At the r2SCAN+rVV10 level, the reaction Hf-O + CH3OH → Hf-OCH3 + H-O of one molecule with one Hf-O bond in HfO2 in non-crystalline form (for one 2.17 Å Hf–O linkage taken as typical, its attacked Hf having 7 bonds to O and its outgoing O bridging 4 Hf at 101°, 106° and 130° to the linkage) (remark: a learned potential made the glass; the attacked bond doesn't fully break; a higher saddle may lie on the way) shows a ΔZPE‡ relative to the separated gas molecule and glass host of 0.08 eV. According to r2SCAN+rVV10, the reaction PH3(g) → PH2* + H* (dissociative adsorption; PH2 goes to the Si atom and H to the As atom) at the two atoms of one dimer (bare Si and bare As) on clean silicon (001) surface with a 2×1 reconstruction (periodic surface cell, 2.36 nm²) has a ZPE correction to the transition state energy, referenced to the separated reactants of -0.01 eV and a zero-point energy correction to the reaction energy from the separated reactants to the product of 0.05 eV.